Simulation summary

wurtzite AlSb(10-10), 7.5 Å film / AM05 / theoretical band gap Eg: 1.12 eV [lab value: bulk AlSb (sphalerite, F-43m): band gap = 1.6 eV (298 K)]